compound; symmetry; functional; average of the 12 shortest interatomic distances from the Cu site [Å]
Cu5Sn; #12; DFT (r2SCAN); 2.647
CuAl; P2/m; DFT (r2SCAN); 2.651